Calculations on SrPbSn2O6 [P4/mmm] (fixed CaPbSn2O6 cell) with TPSS yield a computed direct gap Eg,dir of 2.851 eV.